harmonic transition-state theory on r²SCAN+rVV10//rev-vdW-DF2 gives the surface dissociation step H₂O* + * → OH* + H* on Ni/Si-terminated NiSi(111) (remark: the same calculation in rev-vdW-DF2 missed its lab check on barriers) a log10 of the forward rate constant in s⁻¹ (200 °C) of 10.5, a log10 of the forward rate constant in s⁻¹ (300 °C) of 10.8, a log10 of the forward rate constant in s⁻¹ (400 °C) of 11.0, a log10 of the backward rate constant in s⁻¹ (300 °C, per site at unit coverages) of -3.3 and a log10 of the reaction probability per collision from the gas (300 °C) of 0.0. harmonic transition-state theory on RPBE//rev-vdW-DF2 predicts that the dissociation of adsorbed N₂H₄ into adsorbed NH₂NH and H on Ru(0001) at an EtCp precoverage of 1.3 nm⁻² (supercell area of 1.59 nm²) has a log10 of the forward rate constant in s⁻¹ (200 °C) of 4.3, a log10 of the forward rate constant in s⁻¹ (300 °C) of 5.9, a log10 of the forward rate constant in s⁻¹ (400 °C) of 7.0 and a log10 of the backward rate constant in s⁻¹ (300 °C, per site at unit coverages) of 1.6. harmonic transition-state theory on optB88-vdW//rev-vdW-DF2 predicts that the decomposition of surface-bound BCl₂ to surface-bound BCl and Cl on Mo(110) with 23.2 coadsorbed B atoms per nm² (supercell area of 1.12 nm²) (remark: the same calculation in rev-vdW-DF2 missed its lab check on clean surfaces' barriers) has a log10 of the forward rate constant in s⁻¹ (200 °C) of 9.3, a log10 of the forward rate constant in s⁻¹ (300 °C) of 9.8, a log10 of the forward rate constant in s⁻¹ (400 °C) of 10.2 and a log10 of the backward rate constant in s⁻¹ (300 °C, per site at unit coverages) of 4.7. harmonic transition-state theory on RPBE//rev-vdW-DF2 predicts that the reaction Mo(N(CH3)2)4* → Mo(N(CH3)2)3* + N(CH3)2* on Si-terminated tetragonal MoSi2(112) precovered with 15.7 Si per nm² (1.65 nm² cell) (remark: the surface itself rearranges; the layer rearranges into a lower form than its reference; an adsorbed state may be short-lived; the barrier may be too high, as the path starts above the reactants' lowest state; the search may have missed a lower arrangement of the layer; the layer is metastable) has a log10 of the forward rate constant in s⁻¹ (200 °C) of 7.3, a log10 of the forward rate constant in s⁻¹ (300 °C) of 8.4 and a log10 of the forward rate constant in s⁻¹ (400 °C) of 9.1. harmonic transition-state theory on r²SCAN+rVV10//rev-vdW-DF2 predicts that the reaction ScCl3* → ScCl2* + Cl* on Al/Sc-terminated Al3Sc(111) precovered with 10.3 H per nm² (1.16 nm² cell) (remark: the same calculation in rev-vdW-DF2 missed its lab check on clean surfaces' barriers; the barrier may be far too high, as the path may not begin at the reactant's lowest pose; the layer rearranges into a higher form than its reference, and a lower one may exist; may be too fast, as any rise to the separated fragments isn't counted) has a log10 of the forward rate constant in s⁻¹ (200 °C) of 3.0, a log10 of the forward rate constant in s⁻¹ (300 °C) of 4.7, a log10 of the forward rate constant in s⁻¹ (400 °C) of 5.9 and a log10 of the reaction probability per collision from the gas (300 °C, if the layer doesn't block it) of 0.0. harmonic transition-state theory on optB88-vdW//rev-vdW-DF2 gives the reaction CH3C(O)CHC(CH2)O* → CH2C(O)CHC(CH2)O* + H* on Rh(111) (remark: the same calculation in rev-vdW-DF2 missed its lab check on barriers) a log10 of the forward rate constant in s⁻¹ (200 °C) of 9.4, a log10 of the forward rate constant in s⁻¹ (300 °C) of 9.8, a log10 of the forward rate constant in s⁻¹ (400 °C) of 10.2 and a log10 of the backward rate constant in s⁻¹ (300 °C, per site at unit coverages) of 7.5. harmonic transition-state theory on RPBE//rev-vdW-DF2 gives the surface dissociation step CH₂CHCH₂* + * → CH₂CHCH* + H* on Al/Ir-terminated IrAl(110) a log10 of the forward rate constant in s⁻¹ (200 °C) of 4.6, a log10 of the forward rate constant in s⁻¹ (300 °C) of 6.1, a log10 of the forward rate constant in s⁻¹ (400 °C) of 7.2 and a log10 of the backward rate constant in s⁻¹ (300 °C, per site at unit coverages) of 6.9. harmonic transition-state theory on rev-vdW-DF2 predicts that the reaction CH* → C* + H* on Si-terminated C54-TiSi2(111) (remark: this method missed its lab check on barriers) has a log10 of the forward rate constant in s⁻¹ (200 °C) of 2.6, a log10 of the forward rate constant in s⁻¹ (300 °C) of 4.5 and a log10 of the forward rate constant in s⁻¹ (400 °C) of 5.8. harmonic transition-state theory on r²SCAN+rVV10//rev-vdW-DF2 predicts that the reaction Al(CH3CH(CH2)CH3)Br* → Al(CH3CH(CH2)CH3)* + Br* on Al-terminated γ-TiAl(110) (remark: the same calculation in rev-vdW-DF2 missed its lab check on barriers; the slab's lower magnetic state isn't used) has a log10 of the forward rate constant in s⁻¹ (200 °C) of 10.9, a log10 of the forward rate constant in s⁻¹ (300 °C) of 11.1, a log10 of the forward rate constant in s⁻¹ (400 °C) of 11.3 and a log10 of the backward rate constant in s⁻¹ (300 °C, per site at unit coverages) of 11.8. harmonic transition-state theory on optB88-vdW//rev-vdW-DF2 predicts that CH₂N(CH₂)NH₂* → CH₂NCH₂* + NH₂* on Cu(111) (remark: the same calculation in rev-vdW-DF2 missed its lab check on barriers) has a log10 of the forward rate constant in s⁻¹ (200 °C) of 7.5, a log10 of the forward rate constant in s⁻¹ (300 °C) of 8.7, a log10 of the forward rate constant in s⁻¹ (400 °C) of 9.6 and a log10 of the backward rate constant in s⁻¹ (300 °C, per site at unit coverages) of 0.1. harmonic transition-state theory on rev-vdW-DF2 gives the reaction IrCp(CO)2* → Ir(cyclo[CCHCHCHCH])(CO)2* + H* on Ir(211) (remark: this method missed its lab check on barriers; a pose with a barely broken bond is lower; it probably has a faster way to split) a log10 of the forward rate constant in s⁻¹ (200 °C) of 7.3, a log10 of the forward rate constant in s⁻¹ (300 °C) of 8.5 and a log10 of the forward rate constant in s⁻¹ (400 °C) of 9.4. harmonic transition-state theory on RPBE//rev-vdW-DF2 gives dissociation of adsorbed SiHBr into SiBr* and H* on Si-terminated Mo₃Si(110) a log10 of the forward rate constant in s⁻¹ (200 °C) of 10.4, a log10 of the forward rate constant in s⁻¹ (300 °C) of 10.9 and a log10 of the forward rate constant in s⁻¹ (400 °C) of 11.3.